Calculated properties

compound	space group	functional	states at the Fermi level per eV per atom of its element (Sc 3d)	states at the Fermi level per eV per atom of its element (Al 3p)
Sc6Mg5Al intermetallic	Cmmm	r2SCAN	1.57	0.23